r²SCAN with HSE06 band edges run on W3Sc electrode on amorphous ZrO2 (remark: a learned potential made the glass; doubtful) finished: barrier height ΦBp = 4.226 eV
r²SCAN with HSE06 band edges run on NbRu electrode on amorphous Al2O3 (remark: a learned potential made the glass; doubtful) finished: barrier height ΦBp = 4.277 eV